Computed values

PbMgSe2 (P4/mmm), P-1 order with 67% unlike pairs | GAM (remark: doubtful: it includes the strain energy of another functional's geometry) | formation energy from the elements: -0.40 eV atom⁻¹
YCo2Sb2 (I4/mmm) | PET-OMat-S (machine-learned potential) | modulus of rigidity (Hill average): 34.00 GPa | Young's modulus (Voigt–Reuss–Hill average): 91.45 GPa | C11: 144.8 GPa | C12: 79.13 GPa | C13: 66.92 GPa | C33: 169.4 GPa